Computed values

Crystal	Space group	Method	Bulk modulus K [GPa]
triclinic cesium tantalum molybdenum oxide Cs₈TaMo₃O₁₆	#2	r²SCAN+U	21